Simulation summary

According to r²SCAN+rVV10, a gain peak (mostly the C-H stretch of CH bonded to two C and O) in the infrared difference spectrum (after less before, reacting groups only, field normal to the surface, 20 cm-1 line width) of the step O-H* + Hf(OiPr)4 → O-Hf(OiPr)3* + iPrOH on α-cristobalite SiO2(101) with 4.9 single silanols per nm² (1.6 nm² cell) (remark: not checked against measurements; the product may have lower forms) has an increase in IIR per cell, reported as one line of the same peak amplitude of 30 km/mol.